NaScSe₂ (R3m, #160) by DFT (r2SCAN) -> mean electronic dielectric constant ε∞ 6.270, n_avg (long-wavelength limit, mean over directions) 2.504
NaLaHfSnO₆ (R3, #146) by DFT (r2SCAN) -> mean electronic dielectric constant ε∞ 4.104, n_avg (long-wavelength limit, mean over directions) 2.026, optical birefringence (extraordinary minus ordinary) -0.049
CsRb2InBr4 (P2/m), +3.6% uniaxial strain along [010] by DFT (PBEsol) -> mean electronic dielectric constant ε∞ 3.155, n_avg (long-wavelength limit, mean over directions) 1.776
HfSnO₄ (Pnc2, #30) by DFT (r2SCAN) -> mean electronic dielectric constant ε∞ 4.261, n_avg (long-wavelength limit, mean over directions) 2.064
Rb2AgRhH6 (P-3m1) by r2SCAN+D3(BJ)-ATM -> mean electronic dielectric constant ε∞ 3.464, n_avg (long-wavelength limit, mean over directions) 1.861, optical birefringence (extraordinary minus ordinary) 0.389
Ag2AsOF5 (Imm2) by r2SCAN+D3(BJ) -> mean electronic dielectric constant ε∞ 2.374, n_avg (long-wavelength limit, mean over directions) 1.541
NaBa2TaO5 (Immm) by r2SCAN+D3(BJ)-ATM -> mean electronic dielectric constant ε∞ 3.837, n_avg (long-wavelength limit, mean over directions) 1.959
LaGeN₂F (Cmcm, #63) by DFT (r2SCAN) -> mean electronic dielectric constant ε∞ 4.913, n_avg (long-wavelength limit, mean over directions) 2.216
Cs₂PdPt₂Se₄ (Fmmm, #69) by DFT (r2SCAN) (remark: doubtful) -> mean electronic dielectric constant ε∞ 6.425, n_avg (long-wavelength limit, mean over directions) 2.535
Na₂Li₂TiO₄ (C2/m, #12) by r2SCAN+D3(BJ)-ATM -> mean electronic dielectric constant ε∞ 3.443, n_avg (long-wavelength limit, mean over directions) 1.855
P₂Te₅ (Fdd2, #43) by DFT (PBEsol) (remark: doubtful) -> mean electronic dielectric constant ε∞ 14.38, n_avg (long-wavelength limit, mean over directions) 3.791
Cu2CdSiS4 (Pmn21) by r2SCAN+D3(BJ)-ATM -> mean electronic dielectric constant ε∞ 6.728, n_avg (long-wavelength limit, mean over directions) 2.594
Na2AgTlCl6 (R3) by DFT (PBEsol) (remark: doubtful) -> mean electronic dielectric constant ε∞ 5.142, n_avg (long-wavelength limit, mean over directions) 2.268
Sn₃P₄ (P-43m, #215) by AK13 -> mean electronic dielectric constant ε∞ 9.919, n_avg (long-wavelength limit, mean over directions) 3.149, optical birefringence (extraordinary minus ordinary) 0.000
RbTlS5 (Cm) by HLE16 -> mean electronic dielectric constant ε∞ 3.508, n_avg (long-wavelength limit, mean over directions) 1.873
Cd₂PAt (I-42d, #122) by DFT (r2SCAN) (remark: doubtful) -> mean electronic dielectric constant ε∞ 7.073, n_avg (long-wavelength limit, mean over directions) 2.659
HgZn3S3Se (R3m) by DFT (PBEsol) (remark: doubtful) -> mean electronic dielectric constant ε∞ 7.456, average κL at 300 K 4.318 W/mK, in-plane (⊥ c) lattice thermal conductivity at 300 K 4.147 W/mK, κL,c(300 K) 4.662 W/mK, average lattice thermal conductivity of the isotopically pure crystal at 300 K 4.453 W/mK, n_avg (long-wavelength limit, mean over directions) 2.731
Cs₃KAu₂P₂ (Pm, #6), on the lattice of Cs3KAg2P2 by DFT (PBEsol) (remark: doubtful) -> mean electronic dielectric constant ε∞ 7.760, n_avg (long-wavelength limit, mean over directions) 2.786
ZrTiPt₂Si₂ (P-4m2, #115), -0.8% biaxial strain in the (100) plane by DFT (PBEsol) (remark: doubtful) -> mean electronic dielectric constant ε∞ 17.22, n_avg (long-wavelength limit, mean over directions) 4.150
MgGeSe₂ (P-3m1, #164) by DFT (PBEsol) (remark: doubtful) -> mean electronic dielectric constant ε∞ 13.87, average κL at 300 K 1.870 W/mK, in-plane (⊥ c) lattice thermal conductivity at 300 K 1.824 W/mK, κL,c(300 K) 1.963 W/mK, average lattice thermal conductivity of the isotopically pure crystal at 300 K 1.886 W/mK, n_avg (long-wavelength limit, mean over directions) 3.724
NaO (Cmce, #64) by DFT (LDA) -> mean electronic dielectric constant ε∞ 2.486, n_avg (long-wavelength limit, mean over directions) 1.577
Ba₂CaZnO₄ (Cmmm, #65) by DFT (PBEsol) -> mean electronic dielectric constant ε∞ 4.728, n_avg (long-wavelength limit, mean over directions) 2.174
CaZn3SeTe3 (R3m), at 4 GPa by r2SCAN+D4 -> mean electronic dielectric constant ε∞ 6.556, n_avg (long-wavelength limit, mean over directions) 2.560, optical birefringence (extraordinary minus ordinary) -0.140
AuSiAs (R3m), +3% uniaxial strain along [11-20] by DFT (PBEsol) (remark: doubtful) -> mean electronic dielectric constant ε∞ 13.20, n_avg (long-wavelength limit, mean over directions) 3.632
AgRhSnS4 (Imma) by DFT (PBEsol) (remark: doubtful) -> mean electronic dielectric constant ε∞ 11.68, average κL at 300 K 4.915 W/mK, average lattice thermal conductivity of the isotopically pure crystal at 300 K 4.958 W/mK, n_avg (long-wavelength limit, mean over directions) 3.417
Mg₂Cd₂SeS₃ (Imm2, #44) by DFT (PBEsol) -> mean electronic dielectric constant ε∞ 7.769, n_avg (long-wavelength limit, mean over directions) 2.787
Ba3Ca3Sr2Ta4O18 (P-6) by SG4 -> mean electronic dielectric constant ε∞ 3.826, n_avg (long-wavelength limit, mean over directions) 1.956, optical birefringence (extraordinary minus ordinary) -0.127
CdS (P42/mnm), -3.6% uniaxial strain along [110], other dimensions held by r2SCAN+D4 -> mean electronic dielectric constant ε∞ 5.181, n_avg (long-wavelength limit, mean over directions) 2.276 [experiment: unstrained CdS (P63mc): electronic permittivity 5.23; unstrained CdS (phase not stated): refractive index 2.51 (at 589 nm, hexagonal form)]
AuAsO₄ (C2/c, #15) by DFT (PBEsol) (remark: doubtful: it relaxed to a cell whose proportions differ from the given one's by over 8%) -> mean electronic dielectric constant ε∞ 4.194, n_avg (long-wavelength limit, mean over directions) 2.048
Cd₂BeSSe₂ (P3m1, #156) by DFT (PBEsol) (remark: doubtful) -> mean electronic dielectric constant ε∞ 6.864, n_avg (long-wavelength limit, mean over directions) 2.620
Ac4SeS3Br4 (I-42m) by DFT (r2SCAN) -> mean electronic dielectric constant ε∞ 4.490, n_avg (long-wavelength limit, mean over directions) 2.119, optical birefringence (extraordinary minus ordinary) -0.096
LiScSnPbO6 (R3) by DFT (r2SCAN) -> mean electronic dielectric constant ε∞ 4.780, n_avg (long-wavelength limit, mean over directions) 2.186, optical birefringence (extraordinary minus ordinary) 0.029